ordered W0.5Mo0.5O3, sheet / TASK / average electron effective mass 0.58 mₑ
monoclinic ordered Cd0.75Hg0.25S0.25Se0.75 (space group Pm) / PET-OMAD-S (machine-learned potential) / cell volume per atom 27.4 Å³/atom
D019 Ti3In, +1% uniaxial strain parallel to [1-100] / DFT (PBEsol) / computed E_g 0.00 eV
trigonal ordered GeWS1.5Se2.5 (space group P3m1) / r2SCAN+rVV10 / electronic density of states near the Fermi level (within about 0.4 eV) 0.290 states/eV per atom